DFT results

Crystal  Symmetry  Method  Result
PtPd5  C2/m  r2SCAN  nearest neighbours (Pd–Pd) 2.75 Å; nearest neighbours (Pd–Pt) 2.76 Å
Cu2NiMg8  C2/m  r2SCAN  states at the Fermi level 0.36 per eV per atom
PaSiB  P-6m2  r2SCAN  states at the Fermi level 0.43 per eV per atom
Li3CeBi2Se6  C2/m  r2SCAN  electron density of states mass 1.6 m_e; effective density of conduction states at 300 K 5e+19 per cm³; distance to the next conduction band of its spin 0.08 eV; distance to the conduction bottom of the other spin 0.23 eV; hole density of states mass 24 m_e; effective density of valence states at 300 K 2.9e+21 per cm³
Zr4RhPd3  Pm  r2SCAN  nearest neighbours (Zr–Rh) 2.70 Å; nearest neighbours (Zr–Pd) 2.76 Å
Na2PmDyTe4  P2/m  r²SCAN+rVV10 shifted to the HSE06 gap  refractive index at 589 nm (perpendicular to the ab plane) 2.79; refractive index at 589 nm (along b) 3.13; refractive index at 589 nm (along a) 3.13
Ga2Ru3Y5  I213  r2SCAN  electrons per atom (filled shells, Y 4d) 2.0; band centre from the Fermi level (filled shells, Y 4d) -1.89 eV; electrons per atom (filled shells, Ru 4d) 7.6; band centre from the Fermi level (filled shells, Ru 4d) -1.88 eV; electrons per atom (filled shells, Ga 4s) 1.2; band centre from the Fermi level (filled shells, Ga 4s) -6.75 eV
Sr2Zn5Sn3  P4mm  r2SCAN  theoretical band gap 0.0 eV